Calculated properties

| formula | space group | case | functional | remark | result |
|---|---|---|---|---|---|
| bare W(110) | - | Cl atom (in Cl2Si; bonded to Si, and to W of the surface) of reacted Si2Cl6 (split into ClSi (on W), Cl2Si (on W) and 3 × Cl (on W)), coverage 0.88 per nm² | PBEsol ΔSCF on r2SCAN+rVV10 geometries | not checked against measurements; other products may be lower | Cl 2p3/2 core-level shift (CLS) from Cl bound to Si in gas-phase Si2Cl6 after conversion to the vacuum scale by adding the adsorbate-free surface's work function -2.84 eV |
| hexagonal osmium | P63/mmc | self-supporting film (orientation (0001), thickness 1.73 nm), 8 atomic layers thick, [1-100] transport direction, T = 300 K | PBEsol + non-self-consistent spin-orbit coupling on rescaled r2SCAN geometries | not checked against measurements | ballistic conductance per unit width for a Fermi level shift of -0.2 eV 26.3 G₀/nm; ballistic conductance per unit width for a Fermi level shift of -0.1 eV 28.2 G₀/nm; ballistic conductance per unit width for a Fermi level shift of +0.1 eV 29.2 G₀/nm; ballistic conductance per unit width for a Fermi level shift of +0.2 eV 29.5 G₀/nm |
| CH2* → CH* + H* on N/Ti-terminated TiN(100) | - | - | r2SCAN+rVV10//rev-vdW-DF2 | not checked against measurements | surface reaction energy ΔE, each adsorbate in its own cell 0.61 eV |
| ZrO2 (polar orthorhombic Pca2₁) doped with Y on 6.25% of the cation sublattice and charge-balanced by vacancies on 1.56% of O sites | - | ε = +2% (biaxial), (111) film, Zr30Y2O63 SQS supercell, uniform P reversal, spacer and polar layers trading places | r2SCAN+rVV10 | this method missed its lab check; real films switch at far lower fields | intrinsic E_c from the steepest slope of the path (forward) 4.9 MV/cm; intrinsic coercive field for backward switching, from the steepest slope of the energy path 2.8 MV/cm |
| reaction TaBr5(g) + 7/3 [AlI3]2(g) + 7 H2(g) → Al3Ta(s) + 5/3 AlBr3(g) + 14 HI(g) | - | - | CCSD(T) with measured sublimation enthalpies and rev-vdW-DF2's formation energy of the solid | - | ΔH_rxn(298 K) 12.73 eV |
| IrF* → Ir* + F* on Ir(211) | - | - | optB88-vdW//rev-vdW-DF2 | this method puts whole depositions too far uphill | surface reaction energy ΔE, each adsorbate in its own cell 0.38 eV |
| Cu(111) (clean surface) | - | reaction Ru(EtCp)2 → C14H17Ru* + H* (by C-H scission; Ru(EtCp)2 = bis(ethylcyclopentadienyl)ruthenium) at a full inhibitor layer of pyridine (bound by pyridine → C5H4N* + ½ H2; 4.7 per nm²), 1.48 nm² supercell | rev-vdW-DF2//r2SCAN+rVV10 | not checked against measurements; the inhibitors move aside, over an unknown barrier | apparent activation energy relative to the separated reactants 2.21 eV; activation barrier from the adsorbed state 2.74 eV; ΔE_TS, inhibited minus uninhibited surface, each at its best site 1.87 eV; adsorbed-product state energy with respect to the isolated reactants 1.80 eV |
| YSi | Cmcm | 0.2 at.% excess Y | r2SCAN + transition-state theory with r2SCAN vibrations | this method missed its lab check on diffusion in compounds; a lower path may exist | diffusion activation energy Q of Si along [100] for net transport, not tracer diffusion, at 300 °C 3.47 eV; base-10 logarithm of the net-transport diffusion coefficient of silicon along [100], as distinct from its tracer value, in cm²/s at 100 °C -49.0; base-10 logarithm of the net-transport diffusion coefficient of silicon along [100], as distinct from its tracer value, in cm²/s at 300 °C -32.6; base-10 logarithm of the net-transport diffusion coefficient of silicon along [100], as distinct from its tracer value, in cm²/s at 400 °C -28.1; Arrhenius prefactor of the a-axis net-transport (non-tracer) diffusivity of Si 0.008 cm²/s; activation volume for net-transport (non-tracer) diffusion of Si along the a axis 0.96 atomic volumes |
| cubic LuGa3 | Pm-3m | r2SCAN-optimized geometry | HSE06 + Boltzmann transport with a constant mean free path | the same calculation in r2SCAN missed its lab check | ordinary Hall coefficient for ω_cτ ≪ 1 at 295 K (R_H < 0 for electrons) -0.344 ×10⁻¹⁰ m³/C |
| gaseous TaFCl2 | - | name: dichlorofluorotantalum | PBE0-D3(BJ)//ωB97X-D3(BJ) | a ground state's spin is unsure | ΔE(singlet → triplet) excluding zero-point energy -0.01 eV |
| amorphous form of InGaZnO4 | - | O atom (bonded to 2 In and 1 Ga; 2.79 Å from the defect) at interstitial H (charge -1; as H on metal; nearest metals In at 1.7 Å, Ga at 1.9 Å, Ga at 2.9 Å, In at 3.4 Å and In at 3.5 Å) | LAK on r2SCAN geometries | such values missed their lab check; a learned potential made the glass; usually not the lowest form at this charge | ¹⁷O NMR quadrupolar coupling parameter C_Q 4.84 MHz |
| Si(100)-(2×1)-H with singly H-terminated dimer atoms | - | reaction Si-H* + HfCp(NMe2)3 → Si-NMe2* + HfH(C5H5)(NMe2)2 (ligand's swap with surface hydrogen), 1.18 nm² surface cell | r2SCAN+rVV10 | - | zero-point energy correction to the activation energy from the adsorbed state 0.01 eV; ΔE_ZPE of the TS with respect to the separated reactants 0.02 eV; zero-point vibrational contribution to ΔE_ads in the pre-reaction state 0.01 eV; ZPE contribution to the overall reaction energy, with reactants and products both at infinite separation 0.00 eV |
| Si-O bond breaking by HF(aq) in SiO2 modeled as a SiF3-OSi(OH)3 cluster | - | 1 M etchant, 3 more waters treated explicitly, associative channel | ωB97M-V/SMD//B3LYP-D4 | this method missed its lab check | complexation free energy at 25 °C (reactant complex minus separated reactants) 18.9 kJ mol⁻¹; ΔG at 25 °C from the separated reactants to the first transition state (Si–F bond formation with hydrogen transfer) 24.3 kJ mol⁻¹; ΔG(INT1, adduct) at 25 °C relative to separated reactants -8.0 kJ mol⁻¹; ΔG(TS2, Si–O formation + H transfer) vs. separated reactants at 25 °C 19.2 kJ mol⁻¹; Gibbs free energy of the second intermediate (adduct) relative to the separated reactants at 25 °C 12.4 kJ mol⁻¹; Gibbs free energy of the third intermediate (adduct) relative to the separated reactants at 25 °C -7.8 kJ mol⁻¹ |
| 3-layer stack of BN in Ab Ba Ab stacking | - | stacking notation starts at the bottom, capitals mark anions | optB86b-vdW | not checked against measurements | interlayer distance between the facing atomic planes of layers 1 and 2 from the bottom 3.272 Å; interlayer distance between the facing atomic planes of layers 2 and 3 from the bottom 3.272 Å |
| rhombohedral La2Ir7 | R-3m | r2SCAN-optimized geometry | HSE06 | - | v_F (Fermi-surface average) 3.90 ×10⁵ m/s |
| Ru(0001) (clean surface) | - | reaction MoCl5 → MoCl4* + Cl* at a full inhibitor layer of acetic acid (bound by AcOH → C2H3O2* + ½ H2; 7.6 per nm²), 1.57 nm² supercell | rev-vdW-DF2//r2SCAN+rVV10 | not checked against measurements; a product has no bond to the surface, and might desorb; the inhibitors move aside, over an unknown barrier | adsorbed-product state energy with respect to the isolated reactants -0.01 eV |
| (0001)-oriented wurtzite AlN between short-circuited cobalt-terminated CoAl(001) electrodes | - | single-domain film of 8 cation layers, abrupt interfaces, CsCl-type CoAl coherently strained to the film | PBEsol with a finer k-mesh on r2SCAN+rVV10 geometries | the same calculation in r2SCAN+rVV10 missed its lab check; includes any change in the interface's bonding | electron barrier change ΔΦ_n upon polarization switching (away from the electrode minus toward it) 0.55 eV |
| amorphous InGaZnO_x (In/Ga/Zn molar ratio 2/2/1) | - | O atom (neighbours Ga at 1.95 Å (which has 6 O), In at 2.12 Å (5 O), Zn at 2.18 Å (5 O), In at 2.27 Å (5 O); 2.4 Å from the defect) at interstitial H (charge -1; as H on metal; nearest metals Zn at 1.8 Å, In at 1.8 Å, Ga at 2.5 Å, Ga at 3.1 Å and In at 3.2 Å) | LAK on r2SCAN geometries | such values missed their lab check; a learned potential made the glass; usually not the lowest form at this charge | ¹⁷O NMR quadrupolar coupling parameter C_Q -2.71 MHz; electric field gradient asymmetry parameter 0.65 |
| gas-phase dissociative ionization e⁻ + GeEtCl → GeCl⁺ + C2H5 + 2 e⁻ | - | - | ωB97M-V//ωB97X-D3(BJ) | not checked against measurements | thermodynamic threshold (T = 0 K) 9.84 eV |
| gaseous RhCp(N2)⁺ | - | doublet, cation of: (cyclopentadienyl)(dinitrogen)rhodium | ωB97X-D3(BJ) | - | Hirshfeld charge on Rh 0.49 e; Hirshfeld charge on the Cp ligand 0.37 e; Hirshfeld charge on the dinitrogen ligand 0.14 e; Hirshfeld ρ_s(Rh) 0.69; Hirshfeld spin population of the cyclopentadienyl (Cp) group 0.27; Hirshfeld spin population on the dinitrogen ligand 0.04 |
| body-centered cubic elemental magnesium | - | r2SCAN-optimized geometry | PBEsol + Boltzmann transport with a constant mean free path | the same calculation in r2SCAN missed its lab check; the lattice has imaginary phonons at 295 K in one or more functionals | ordinary Hall coefficient for ω_cτ ≪ 1 at 295 K (R_H < 0 for electrons) -0.629 ×10⁻¹⁰ m³/C |
| a free-standing (110) film of 6 cation layers cut from tetragonal (P42/nmc) ZrO2 | - | indexed on a 3.6 × 3.6 × 5.2 Å cell, bare | HSE06 on r2SCAN+rVV10 geometries | not checked against measurements; it may have no barrier to the lower form; only metastable; the k-mesh can miss a band edge | electron affinity from the bulk CBM, averaged over both surfaces 3.14 eV |
| reaction MoH2Cp2* → MoHCp2* + H* on Mo(110) precovered with 4.6 NH per nm² | - | surface cell area 1.75 nm² | optB88-vdW//rev-vdW-DF2 | the same calculation in rev-vdW-DF2 missed its lab check on clean surfaces' barriers | transition-state energy relative to the adsorbed reactant 0.19 eV; apparent activation energy relative to the gas-phase reactant -3.50 eV |
| surface obtained by adsorbing 5.4 HF per nm² on bare a-Al2O3 | - | removal of one surface atom as H2O(g), 1.11 nm² surface cell | RPBE//r2SCAN+rVV10 | not checked against measurements; a rebuilt layer, which a real surface needn't reach; an upper bound; one patch of a glass that a learned potential made; the slab may be too thin | lowest-energy removal cost among the sites examined, any ligands taken off the surface -0.02 eV |
| perovskite LaScO3 | - | (111) film at +2% biaxial strain, space group P21/c | DD-PBE0 on r2SCAN+rVV10 geometries | not checked against measurements | calculated band gap E_g 6.05 eV |
| amorphous form of Ga2O3 | - | O atom (bonded to 4 Ga; 2.58 Å from the defect) at interstitial H (charge -1; as H on metal; nearest metals Ga at 1.5 Å, Ga at 1.9 Å, Ga at 2.9 Å, Ga at 3.2 Å and Ga at 3.3 Å) | r²SCAN | not checked against measurements; a learned potential made the glass; usually not the lowest form at this charge; without the cell's charged background, about 0.2 eV higher per unit of positive charge; with the core hole its sign may differ | initial-state oxygen 1s core-electron binding energy minus its mean value in the film without defects 0.52 eV; O 1s binding energy shift without final-state effects, relative to the same atom in the absence of the defect -0.14 eV |
| surface-bound H atom on Si-terminated CoSi2(111) | - | - | optB88-vdW//rev-vdW-DF2 | the same calculation in rev-vdW-DF2 missed its lab check | formation energy referenced to gas-phase H2 -0.31 eV |
| B–Ge pair (neutral atoms, isolated) | - | lowest electronic state found, relative to the separated-atom limit | scalar-relativistic PBE0 | not checked against measurements | interatomic potential energy U(r) at r = 0.8 Å 70.60 eV; interatomic potential energy U(r) at r = 0.9 Å 45.07 eV; interatomic potential energy U(r) at r = 1 Å 29.04 eV; interatomic potential energy U(r) at r = 1.1 Å 18.50 eV; interatomic potential energy U(r) at r = 1.2 Å 11.11 eV; interatomic potential energy U(r) at r = 1.3 Å 5.930 eV |
| amorphous InGaZnO_x (In/Ga/Zn molar ratio 1/2/1) | - | Ga atom (bonded to 5 O; 2.99 Å from the defect) at an O vacancy holding two H (charge 0; as two H on metals; the missing O was bonded to 1 Ga and 3 Zn; nearest metals Zn at 1.7 Å, Zn at 1.9 Å, Zn at 1.9 Å, Ga at 2.4 Å and In at 3.5 Å) | r²SCAN | such values missed their lab check; a learned potential made the glass; includes a lasting rearrangement of the glass | C_Q(⁷¹Ga) 14.0 MHz; electric field gradient asymmetry parameter 0.37 |
| silanol-terminated SiO2(101) in the α-cristobalite structure, α_OH = 4.9 OH/nm² (single silanols only) | - | reaction O-SiH(NMe2)2* + H2O + H2O → O-SiH(NMe2)(OH)* + HNMe2 + H2O (co-reactant's ligand exchange; following O-H* + SiH(NMe2)3 → O-SiH(NMe2)2* + HNMe2; the grafted Si is bonded to one O of the surface), 1.63 nm² surface cell | transition-state theory on ωB97M-V//r2SCAN+rVV10 | r2SCAN+rVV10 missed its lab check on barriers; the products lie above the transition state | log10 k_ads→TS (k in s⁻¹) at 100 °C -3.5; log10 k_ads→TS (k in s⁻¹) at 200 °C -0.5; log10 k_ads→TS (k in s⁻¹) at 300 °C 1.4; log10 k_ads→TS (k in s⁻¹) at 400 °C 2.7 |
| SiH2F2* on tetragonal MoSi2(110) (Mo/Si termination) | - | - | detailed balance with unit sticking on rev-vdW-DF2 | this method missed its lab check on binding energies | desorption rate constant at 200 °C, log10(k/s⁻¹) 3.1; desorption rate constant at 300 °C, log10(k/s⁻¹) 5.4; desorption rate constant at 400 °C, log10(k/s⁻¹) 7.0 |
| gas-phase reaction CCl4 → CCl3 + Cl | - | - | a collision-limit estimate on r2SCAN-D4//PBE0-D3(BJ) | not checked against measurements | log₁₀ of the upper-bound high-pressure-limit rate coefficient in s⁻¹ at 200 °C -11.1; log₁₀ of the upper-bound high-pressure-limit rate coefficient in s⁻¹ at 300 °C -6.1; log₁₀ of the upper-bound high-pressure-limit rate coefficient in s⁻¹ at 400 °C -2.5 |